{"compound": "ZrWO5 (zirconium tungsten oxide)", "space_group": "P4/nmm", "method": "r2SCAN+rVV10", "net magnetic moment μ [Bohr magnetons per atom]": 0.0}
{"compound": "Ni3HfO5 (nickel hafnium oxide)", "space_group": "P3", "method": "r2SCAN+U", "net magnetic moment μ [Bohr magnetons per atom]": 0.0}
{"compound": "LaFeSi2 (lanthanum iron silicide)", "space_group": "Cmcm", "method": "r2SCAN", "net magnetic moment μ [Bohr magnetons per atom]": 0.0}
{"compound": "Cu5FeAl2Cr2O10", "space_group": "C2/m", "method": "r2SCAN+U", "remark": "the magnetic order is undecided", "net magnetic moment μ [Bohr magnetons per atom]": 0.1}
{"compound": "La5YGe4 (lanthanum yttrium germanide)", "space_group": "Cc", "method": "r2SCAN", "remark": "the magnetic order is undecided", "net magnetic moment μ [Bohr magnetons per atom]": 0.0}
{"compound": "MgMn4Ge3", "space_group": "P4mm", "method": "r2SCAN", "net magnetic moment μ [Bohr magnetons per atom]": 0.0}
{"compound": "MgMn2MoO6 (magnesium manganese molybdenum oxide)", "space_group": "Ibca", "method": "r2SCAN+U", "net magnetic moment μ [Bohr magnetons per atom]": 0.2}
{"compound": "Ti2RuAl", "space_group": "P4/mmm", "method": "PBEsol", "net magnetic moment μ [Bohr magnetons per atom]": 0.0}